Calculated properties

| Formula | Symmetry | System | Functional | Remark | Result |
|---|---|---|---|---|---|
| CsPtF6 | R-3m, No. 166 | - | v2-sregTM | - | average DOS within approximately ±0.2 eV of the Fermi level 1.627 states/eV per atom |
| InGaSe2 | P4/mmm | - | DFT (LDA) | - | average DOS within approximately ±0.2 eV of the Fermi level 0.409 states/eV per atom; Fermi velocity averaged over the Fermi surface 7.945 10⁵ m/s |
| YAu3Si2 | P6/mmm, No. 191 | - | DFT-r2SCAN | - | average DOS within approximately ±0.2 eV of the Fermi level 0.386 states/eV per atom |
| MgSnSTe | Amm2, No. 38 | - | DFT-PBEsol | - | average DOS within approximately ±0.2 eV of the Fermi level 0.040 states/eV per atom |
| TaTi3C2Si2 | Pmm2, No. 25 | at a pressure of 9 GPa | DFT-PBEsol | doubtful: the average over energy may be far from the value at the Fermi level itself, and can even change the other way | average DOS within approximately ±0.2 eV of the Fermi level 0.537 states/eV per atom |
| HfTi3CrC5 | R3m, No. 160 | biaxially strained by -2.25% in the (0001) plane | DFT (LDA) | - | average DOS within approximately ±0.2 eV of the Fermi level 0.281 states/eV per atom |
| Ni4Pt4Cu | I4/mmm, No. 139 | biaxially strained by +3% in the (110) plane | DFT-PBEsol | - | average DOS within approximately ±0.2 eV of the Fermi level 1.691 states/eV per atom; spin polarization ratio near the Fermi energy -53.51 %; maximum atom-resolved spin moment 0.628 μB; energy relative to the unstrained structure 14.44 meV per atom; average in-plane stress (tensile positive) 5.427 GPa |
| La2Ir3GaSi4 | P-4m2, No. 115 | - | DFT-r2SCAN | - | average DOS within approximately ±0.2 eV of the Fermi level 0.584 states/eV per atom |
| TaCo | P4/nmm | - | r2SCAN+SOC | - | average DOS within approximately ±0.2 eV of the Fermi level 0.763 states/eV per atom; maximum atom-resolved spin moment 1.525 μB; maximum absolute site-resolved orbital moment m_orb 0.072 μB |
| Rh2Li3 | R-3m | at 4 GPa | BEEF-vdW | - | average DOS within approximately ±0.2 eV of the Fermi level 0.947 states/eV per atom |
| ordered PbGe0.75Sn0.25 | Cmm2, No. 35 | biaxially strained by +3% in the (100) plane, cell otherwise fixed | AM05 | - | average DOS within approximately ±0.2 eV of the Fermi level 0.302 states/eV per atom |
| Sr2Ag3GaSn4 | P-4m2, No. 115 | - | r2SCAN-L | doubtful | average DOS within approximately ±0.2 eV of the Fermi level 0.398 states/eV per atom |
| BaBiF6 | R-3m | at 8 GPa | DFT (LDA) | - | average DOS within approximately ±0.2 eV of the Fermi level 0.385 states/eV per atom |
| CoPt6Sn | P4/mmm, No. 123 | biaxially strained by +2% in the (001) plane | PBEsol+SOC | - | average DOS within approximately ±0.2 eV of the Fermi level 1.092 states/eV per atom; maximum atom-resolved spin moment 2.129 μB; maximum absolute site-resolved orbital moment m_orb 0.069 μB |
| SnMnS3 | P21/m | on the lattice of CoMnS3 | DFT-PBEsol | - | average DOS within approximately ±0.2 eV of the Fermi level 0.433 states/eV per atom; spin polarization ratio near the Fermi energy -21.63 %; maximum atom-resolved spin moment 0.399 μB |
| EuCa6 | R-3, No. 148 | - | DFT-HSE06 | doubtful: the average over energy may be far from the value at the Fermi level itself, and can even change the other way | average DOS within approximately ±0.2 eV of the Fermi level 1.000 states/eV per atom |